Simulation summary

Compound, Space group, System, Theory, Remark, Result, experiment
(11-20)-oriented Mg2Zn3Se4Te surface, "R3m, no. 160", 4.1 Å thick, WC, -, electron affinity 3.01 eV, -
Ti2ZnAl3, P63/mmc, "neutral Zn-on-Ti antisite, 36-atom cell, from the pure elements", r2SCAN, -, formation energy 1.74 eV, -
(11-20)-oriented ZnInPS surface, "R3m, no. 160", 8.0 Å thick, HSE06, -, calculated smallest direct gap 2.578 eV, -
(11-20)-oriented NiSnBi surface, "R-3m, no. 166", 6.4 Å thick, LDA, doubtful: it includes the strain energy of another functional's geometry, surface energy 0.97 J/m2, -
NaLiMnS2, P1, "neutral Li vacancy, 30-atom cell, from the pure elements", MACE-MPA-0 (machine-learned potential), -, formation energy 2.21 eV, -
(001)-oriented Nb surface, "Cccm, no. 66", 21.6 Å thick, HSE06, doubtful: it includes the strain energy of another functional's geometry, surface energy 2.21 J/m2, "Nb (Im-3m): mean surface energy 2.1 J/m² (high temperature, printed temperature unit doubtful)"
Pt12PdIn3, "P4/mmm, no. 123", "cadmium substitutional on indium (site 1 of 2), 1 out of 6", r²SCAN+D3(BJ), doubtful: it includes the strain energy of another functional's geometry, substitution energy 0.77 eV, -
SnSi7Ge8, P3m1, "neutral Ge vacancy (site 2 of 4), 32-atom cell, from the pure elements", PBEsol, -, formation energy 3.14 eV, -
TiPt8, I4/mmm, "Ge substituting for Pt (next to 11 Pt and 1 Ti), 4.17% Ge", r2SCAN, -, density of states within about 0.4 eV of the Fermi level 0.688 states/eV per atom, -
CsScMnBr6, "P312, no. 149", "chlorine substitutional on bromine, 16.7% Cl doping", MS0, -, calculated widest gap near the Fermi level 3.009 eV; calculated gap between filled and empty levels 3.009 eV, -
cubic Rb2TiF6, -, "chlorine substitutional on fluorine, 1 out of 24", PBEsol, -, lattice constant a 8.686 Å; mean distance from the doped site to its nearest neighbour 2.380 Å; change in volume per atom 3.244 %, -
Si11C, "P-4m2, no. 115", "neutral vacant silicon site (site 4 of 6), cell size N_atoms = 48", r2SCAN, -, mean outward shift of the defect site's first shell of neighbours -0.058 Å; largest shift of a host atom 0.129 Å, -
In3AlGa2As3Sb3, "P31m, no. 157", -, LDA, doubtful: it includes the strain energy of another functional's geometry, energy of mixing from InGaAsSb and InAlAsSb in the P3m1 structure 0.699 meV/atom, -
Ag2ZnSnSTe3, "Cm, no. 8", "arsenic substitutional on tellurium (site 2 of 2), 1 out of 12", MACE-MPA-0 (machine-learned potential), -, substitution energy 0.65 eV, -
Pd2As, "Cc, no. 9", -, SOGGA, -, density of states within about 0.4 eV of the Fermi level 0.382 states/eV per atom, -
(110)-oriented MnAu2Zn surface, "Fm-3m, no. 225", 6.6 Å thick, PBEsol, -, work function 4.68 eV, -
SrLaAuGe, "F-43m, no. 216", -, HISS+SOC, -, density of states within about 0.2 eV of the Fermi level 0.137 states/eV per atom, -
(11-20)-oriented RuNi2Cu2 surface, "R-3m, no. 166", 8.9 Å thick, optB86b-vdW, -, work function 4.69 eV, -
Ti3MoAl2, P-3m1, -, r²SCAN+rVV10+SOC, -, calculated band gap 0.00 eV, -
RbHgF2Br, P21/m, -, PBEsol, -, elastic Debye temperature 111.7 K, -
AlInBr6, C2, -, HSE06+D3, -, calculated band gap 4.03 eV, -
MgCo4Sn6, "I-42m, no. 121", -, LDA, -, density of states within about 0.4 eV of the Fermi level 0.456 states/eV per atom, -
Al5P2Sb3, "R3m, no. 160", "neutral vacant antimony site (site 1 of 3), 70-atom cell, μ_i = μ_i(pure element)", r²SCAN+D3(BJ)-ATM, doubtful, formation energy 3.35 eV, -
SrBi2O4, "R-3m, no. 166", "germanium substitutional on bismuth, 1 out of 8", vdW-DF, "doubtful: the moment doesn't fit the electron count, so bands are partly filled on this k-mesh", net spin moment of the cell 0.556 μB; largest spin moment on one atom 0.118 μB, -